With PBE, we obtain for Ti₃CN₂ (P3̄m1) (+1% (0001) biaxial strain) (remark: without LO-TO splitting) a top optical phonon of 630 cm⁻¹.
Calculations on WMo (Cmmm) with EAM (force field) (remark: without LO-TO splitting) yield a top optical phonon of 267 cm⁻¹.
With SevenNet-0 (machine-learned potential), we obtain for CsCl-type ZrRu (remark: without LO-TO splitting) a top optical phonon of 75 cm⁻¹.
With PBE, we obtain for tin dioxide (SnO₂) (P4₂/nmc) (remark: without LO-TO splitting) a top optical phonon of 682 cm⁻¹. When SnO2 (rutile, P42/mnm) is measured, the highest zone-centre phonon is 777 cm⁻¹ (single crystal, B2g mode).